1. MgCrFe2B4 in Pmmm: PBEsol ΔEf -0.4 eV/atom
2. TaCo4Al5 in P4/mmm, -0.5% biaxial strain in the (001) plane: vdW-DF2 volume per atom 13 Å^3/atom
3. hexagonal Ti₂ScB₆ in #191, lattice fixed to that of ScV₂B₆: r2SCAN+rVV10 near-Fermi-level density of states (DOS, window half-width ≈ 0.4 eV) 0.176 states/eV per atom
4. orthorhombic Mo₃W₂Ta₃ in #71, uniaxial [010] strain of +2.4%, laterally clamped: r²SCAN near-Fermi-level density of states (DOS, window half-width ≈ 0.2 eV) 0.469 states/eV per atom, E_strain 10.96 meV/atom, uniaxial stress (+ tensile, − compressive) 8.586 GPa
5. orthorhombic ReNbTe₄ in #59: rev-vdW-DF2 conduction-band effective mass 0.85 m0
6. monoclinic AsAl₃N₃Sb in #8: MACE-MPA-0 (machine-learned potential) bulk elastic modulus 41 GPa
7. Mo3Ir2Ni in P-6m2: PET-OMat-S (machine-learned potential) Voigt–Reuss–Hill shear modulus 97.47 GPa, polycrystalline Young's modulus (Hill) 259.1 GPa, C11 356.6 GPa, C12 224.3 GPa, C13 157.7 GPa, C33 483.7 GPa
8. orthorhombic aluminium orthovanadate in #63: MS1 calculated VBM–CBM gap 3.6 eV